Task: estimate the LDA result for ZrTaNb (space group Cm).
Answer: calculated band gap 0.00 eV

Q: What does r2SCAN give for a (10-10) film of La3Pd6Zn2Al (about 10 Å thick (on the ordered crystal's own axes), with Y for the outermost La)?
A: The calculated band gap is 0.00 eV.

Task: estimate the r2SCAN result for Hg4Cd2SeS5 (space group No. 1).
Answer: calculated band gap 0.24 eV

Q: What does MS0 give for In at the Al position (InAl) (site 4 of 6) in Al6GaP6Sb (space group No. 8) (on 1 of 18 sublattice sites) (remark: doubtful: it includes the strain energy of another functional's geometry)?
A: The substitution energy E_sub is 1.00 eV.